Calculated properties

Calculations on Cu3ClI2 (Imm2, No. 44) with PBEsol (remark: doubtful) yield a mean distance from the Cu site to its first shell of neighbours of 2.337 Å.
Calculations on Ca2Au2Cu3 (C2/m, No. 12) with r2SCAN yield a mean distance from the Cu site to its first shell of neighbours of 2.919 Å.
With r2SCAN, we obtain for Sr2CuPBi (P21/m, No. 11) a mean distance from the Cu site to its first shell of neighbours of 2.170 Å.
With r2SCAN, we obtain for Cu6Si2O7 (P2/c) a mean distance from the Cu site to its first shell of neighbours of 2.078 Å.